DFT results

HSE06 on r2SCAN geometries gives an O atom (bonded to 1 In, 1 Ga and 2 Zn; 2.99 Å from the defect) at an O vacancy holding one H (charge -1; as H on metal; the missing O was bonded to 1 Ga and 3 Zn; nearest metals Zn at 2.0 Å, Ga at 2.0 Å, In at 2.1 Å, Zn at 2.8 Å and Ga at 2.9 Å) in InGaZnO$_4$ quenched into the amorphous state at 3 K ps⁻¹ (remark: such values missed their lab check; a learned potential made the glass; metals trap two of the electrons, and in HSE06 such forms are almost never as stable as charge +1) a quadrupole coupling C_Q of ¹⁷O of -1.87 MHz.